a-SiO2 surface at a coverage of 4.1 F nm⁻², etch step (*O)2SiF2 + HF(g) + HF(g) → (*O)SiF3 + *OH + HF(g) (HF breaking the Si-O back bond, with a second HF as the proton's relay; once the site has reacted with 1 HF), 1.45 nm² slab cell, reaction at the Si with starting bonds of 1.56 and 1.57 Å to F and 1.60 and 1.60 Å to O, of which the 1.60 Å one is cleaved
functional: r2SCAN+rVV10
remark: one edge is a state of the slab's back; one patch of a glass that a learned potential made; one site of one small amorphous model; the surface is metastable, as it has a lower form
computed gap of the thin slab with its surface states (before the step): 6.51 eV
computed gap of the thin slab with its surface states (at the transition state): 6.53 eV
computed gap of the thin slab with its surface states (after the step, with any gaseous product gone): 6.56 eV

clean Si(111)-(2×2) adatom reconstruction, reaction Si3H8(g) → SiH(SiH3)2* + H* (dissociative adsorption; SiH(SiH3)2 goes to the Si adatom and H to the Si rest atom) at an adatom and the nearest rest atom (bare Si and bare Si), 1.54 nm² surface cell
functional: HSE06-D3(BJ)//r2SCAN+rVV10
remark: its k-points omit Γ, so the gap may be too wide
computed gap of the thin slab with its surface states (before the step): 1.11 eV
highest occupied level of the slab (before the step, relative to vacuum): -5.26 eV
lowest unoccupied level of the slab (before the step, relative to vacuum): -4.16 eV
computed gap of the thin slab with its surface states (at the transition state): 0.88 eV
computed gap of the thin slab with its surface states (with the products adsorbed): 1.00 eV

Si0.5Ge0.5(100)-(2×1):H (one H per dimer atom), etch step (*Si)Ge(OH)3 + H2O(g) → *SiH + Ge(OH)4(g) (H2O breaking the last Ge-Si back bond; once the site has reacted with 2 H2O), surface Ge with pre-reaction bonds to O of 1.78, 1.79 and 1.80 Å and to Si of 2.39 Å, of which the 2.39 Å one breaks, lateral cell area 1.22 nm²
functional: HSE06-D3(BJ)//r2SCAN+rVV10
remark: its k-points omit Γ, so the gap may be too wide; one random arrangement of the alloy
computed gap of the thin slab with its surface states (before the step): 2.22 eV
highest occupied level of the slab (before the step, relative to vacuum): -5.23 eV
lowest unoccupied level of the slab (before the step, relative to vacuum): -3.02 eV
computed gap of the thin slab with its surface states (at the transition state): 1.94 eV